Computed values

Co [P6$_{3}$/mmc, no. 194], cleavage through a sheet of Sc on Co sites in the (0001) plane, 4.78 Sc atoms/nm² (1 per 4 primitive surface cells), charge-neutral supercell, cleaved between atomic layers 1.98 Å apart, Sc on the relaxed cleavage surface
functional: PBEsol
Bader charge of Sc: 1.30 e
shortest Sc-Co distance: 2.585 Å
height of Sc above the outermost host atom: 0.80 Å
magnetic moment of Sc: 0.24 μB

interstitially incorporated Sc in amorphous Si$_{3}$N$_{4}$, for q = 0, averaged over cells with only the lowest-energy site of each counted
functional: r²SCAN
remark: a learned potential made the glass; the guest binds to a flaw of the glass in some cells; charge or spin leaves the guest in some cells
Bader charge of Sc: 1.77 e
net spin moment: 1 μB

zinc oxide (ZnO) [P6$_{3}$mc, no. 186], Sc on Zn's site at the inversion domain boundary of the type IDB* on (10-10), defect charge of +1
functional: r²SCAN
Bader charge of Sc (on the site nearest the fault plane): 2.03 e
distance from Sc to its nearest atom (on the site nearest the fault plane): 1.984 Å
Bader charge of Sc (far from the fault): 2.03 e
distance from Sc to its nearest atom (far from the fault): 1.987 Å

Al [Fm-3m], cleavage through a sheet of Sc on Al sites in the (111) plane, 3.63 Sc per nm² or 1 per 4 primitive cells of the plane, neutral cell, cut between atomic planes 2.30 Å apart, with Sc in the crystal before cleaving
functional: r²SCAN
Bader charge of Sc: 1.22 e
shortest Sc-Al distance: 2.82 Å
expansion normal to the sheet: 0.16 Å

Rh [Fm$\bar{3}$m, no. 225], Sc on Rh's site at the top of the slip by 1/6[11-2] on (111)
functional: r²SCAN
Bader charge of Sc (on the site nearest the fault plane): 1.58 e
distance from Sc to its nearest atom (on the site nearest the fault plane): 2.655 Å
Bader charge of Sc (far from the fault): 1.57 e
distance from Sc to its nearest atom (far from the fault): 2.702 Å
relaxation volume (far from the fault): 4.0 Å³

cubic Sc$_{2}$O$_{3}$ [Ia$\bar{3}$, no. 206], fluorine incorporated on the oxygen sublattice ($\mathrm{F_{O}}$), defect charge of +1
functional: r²SCAN
Bader charge of Sc (mean over 2 atoms 2.2 Å from the defect's centre): 2.08 e
Bader charge of Sc (mean over 2 atoms 2.3 Å from the defect's centre): 2.08 e
Bader charge of O (mean over 5 atoms 2.7 Å from the defect's centre): -1.39 e
Bader charge of O (one atom 3.1 Å from the defect's centre): -1.38 e
Bader charge of O (mean over 3 atoms 3.2 Å from the defect's centre): -1.38 e
Bader charge of O (mean over 2 atoms 3.4 Å from the defect's centre): -1.38 e

single-atom Sc on a suspended graphene sheet with a 4N-substituted divacancy rim, as adsorbed
functional: r2SCAN+rVV10
Bader charge of Sc: 1.92 e
Hirshfeld moment of Sc: 0.00 μB
net spin moment: 0 μB
shortest Sc-N distance: 2.07 Å

Sc adatom on a free-standing 1H-WSe$_{2}$ monolayer containing a single top-layer Se vacancy, adatom site after deposition from below
functional: r2SCAN+rVV10
Bader charge of Sc: 1.36 e
Hirshfeld moment of Sc: 0.81 μB
net spin moment: 1 μB
shortest Sc-Se distance: 2.51 Å
shortest Sc-W distance: 3.29 Å

zinc selenide (ZnSe) [F$\bar{4}$3m, no. 216], Sc on Zn's site at the coherent twin boundary on (111), twinned by rotation, not reflection, net charge +1
functional: r²SCAN
Bader charge of Sc (on the site nearest the fault plane): 1.78 e
distance from Sc to its nearest atom (on the site nearest the fault plane): 2.564 Å
Bader charge of Sc (far from the fault): 1.78 e
distance from Sc to its nearest atom (far from the fault): 2.563 Å